- adsorbate-free Ru(0001), C atom (bonded to 3 F and C; C-F 1.33 to 1.37 Å, C-C 1.50 Å) of intact adsorbed hexafluoroacetylacetone (enol), adsorbate coverage of 0.99 per nm²: r2SCAN+rVV10 vertical distance above the highest heavy atom of the adsorbate-free surface 2.9 angstrom
- a-Al₂O₃ (7.2 OH/nm²), Cl atom (bonded to In; Cl-In 2.36 Å) of intact adsorbed InCl3, adsorbate coverage of 0.90 per nm²: r2SCAN+rVV10 (remark: one small patch, and a learned potential made the glass; the surface is metastable, as it has a lower form; a bond of the surface opens) vertical distance above the highest heavy atom of the adsorbate-free surface 2.5 angstrom
- hydroxylated monoclinic HfO2(-111), with 2.3 terminal OH and 2.3 bridging OH per nm², N atom (in C6H15HfN2; bonded to 2 C and Hf, and to Hf of the surface; N-C 1.47 to 1.49 Å, N-Hf 2.16 Å, N-surface Hf 2.49 Å) of the adsorbed product of the step O-Hf(NEtMe)3* → O-Hf(NEtMe)(NMeCHMe)* + HNEtMe (earlier: Hf(NEtMe)4 binds at O-H and loses NEtMe as HNEtMe), coverage 0.76 per nm²: r2SCAN+rVV10 (remark: the product may have lower forms) vertical distance above the highest heavy atom of the adsorbate-free surface 0.9 angstrom
- O-covered Mo(110) (0.50 ML, threefold sites, 2×1), Hf atom (bonded to 3 N and 5 C, and to 2 O of the surface) of intact adsorbed HfCp(NMe2)3, adsorbate coverage of 0.89 per nm²: r2SCAN+rVV10 (remark: at best metastable, as a reacted form is lower) vertical distance above the highest heavy atom of the adsorbate-free surface 2.1 angstrom